CrFeHgZn (space group P4mm), at 8 GPa | MS2 (remark: not the ground state) | magnetic moment: 1.35 μB per atom
antiperovskite Cr3GaN (space group Pm-3m) | WC | volume: 10.9 Å³ per atom
Zr6CN3 (space group R3), +1.5% uniaxial strain along [0001] | PBE | volume: 14.9 Å³ per atom
Be<sub>3</sub>In (space group P-6m2, hexagonal) | PBEsol | density of states within about 0.2 eV of the Fermi level: 0.310 states/eV per atom